First-principles data

Crystal	Symmetry	System	experimental value	Theory	Remark	Result
Sr2TiPtO6	I4/m	-	-	DFT-r2SCAN	-	atomic volume 12.1 A^3/atom
CsCdAs	P4/nmm	(100) surface, 13.8 Å film	-	DFT-PBEsol	-	computed direct gap E_g,dir 0.429 eV
alpha-copper indium diselenide	-	point defect Ni_Cu, doped with 25% nickel	undoped CuInSe2 (chalcopyrite, I-42d): band gap 1.04 eV (300 K)	PBE0-1/3	doubtful	computed max. energy gap near E_F 1.788 eV; computed electronic gap between occupied and empty levels 1.788 eV
Sc5Pd4Al(110) slab	No. 123	thickness t = 7.0 Å	-	DFT-r2SCAN	-	surface formation energy 1.32 J/m^2
Zr2RhPt3Si4	P-4m2	W substituting for Zr, 1 in 8	-	r²SCAN+SOC	-	density of electronic states g(E) within roughly 0.4 eV on either side of the Fermi level 0.300 states/eV per atom
wolframite-type iron(II) molybdate(001) slab	No. 13	thickness t = 9.8 Å	-	HISS	-	net spin moment 0.67 μB/atom
ordered Ge0.25Si0.75	No. 115	point defect P_Si (site 3 of 4), 1 out of 24	-	r²SCAN+rVV10	-	computed max. energy gap near E_F 0.377 eV; computed electronic gap between occupied and empty levels 0.000 eV
ordered Sn0.4Ge0.6Te	No. 160	point defect Ga_Ge (site 1 of 3), doped with 16.7% gallium	-	SCAN+rVV10	-	computed electronic gap between occupied and empty levels 0.000 eV
ordered Sn0.5Si0.5O2(010) slab	No. 65	thickness t = 6.4 Å	-	DFT-r2SCAN	-	computed direct gap E_g,dir 2.330 eV
potassium tetrabromozincate (K2ZnBr4)	No. 11	point defect v_Zn (q = 0), supercell size: 28 atoms	-	PBE0	-	computed electronic gap between occupied and empty levels 2.986 eV
GdNi4As2(100) slab	No. 136	thickness t = 3.6 Å	-	DFT-HSE06	doubtful: it includes the strain energy of another functional's geometry	surface formation energy 1.33 J/m^2
HgZn4S3Te2	No. 8	point defect Te_i (q = 0), relative to the pure elements, supercell of 30 atoms	-	DFT-PBEsol	-	energy of formation 2.45 eV
Sn2Si6C5Ge3	No. 6	point defect Ge_Sn (q = 0) (next to 2 C), supercell size: 32 atoms	-	r²SCAN-L	-	density of electronic states g(E) within roughly 0.4 eV on either side of the Fermi level 0.162 states/eV per atom
magnesium indium selenide (MgIn2Se4)	No. 82	point defect Ge_In (site 1 of 2), 1 out of 10	-	DFT-PBEsol	doubtful: the moment doesn't fit the electron count, so bands are partly filled on this k-mesh	computed max. energy gap near E_F 1.030 eV; computed electronic gap between occupied and empty levels 0.000 eV
Ba3NiGe2O8	No. 164	-	-	PBEsol+U	-	largest on-site spin moment 1.833 μ_B
AlB2-type ZrB2	P6/mmm	(10-11) surface, 8.6 Å film	-	r²SCAN+SOC	-	density of electronic states g(E) within roughly 0.2 eV on either side of the Fermi level 0.225 states/eV per atom